DFT results

orthorhombic Tb2GaTe (Cmcm, #63) by HSE (remark: 4f levels left out) -> calculated band gap 0.0 eV
trigonal Ba2CaO3 (P-3m1, #164), Cu interstitial defect by the study of a defect (r2SCAN, against HSE06's band edges) -> defect formation energy (DFE) with E_F at the center of the band gap, under defect-favoring growth conditions 1.73 eV, energy to form the interstitial from its elemental reservoir at a mid-gap Fermi level 1.73 eV
tetragonal BaCu8P4 (I4/m, #87), H interstitial defect by r²SCAN -> binding energy E_b of one inserted H atom -0.78 eV, relaxation volume Ω_rel of an interstitial hydrogen atom 6.7 Å^3, ΔM_tot of the cell on adding one H atom 0.00 μB
orthorhombic LaCu3 (Pnma, #62) by r2SCAN, for its lowest face -> E_surf 1.05 J m-2, WF 2.35 eV
zinc-blende BP (F-43m), (100) surface by r2SCAN+rVV10 (remark: may be polar) -> surface energy 2.6 J m-2
monoclinic Mg7HgCd16S24 (Pm, #6) by r2SCANh -> calculated band gap 2.8 eV
tetragonal Cd5OS4(100) surface (I-4m2, #119) by r²SCAN -> surface energy 0.5 J m-2
trigonal MgIr2O6 (P-31m, #162) by r²SCAN -> V/N 11 Å3/atom